DFT results

Q: What does BEEF-vdW give for AgAuSnO2 (space group C2/c)?
A: The atomic volume is 18.3 Å3/atom.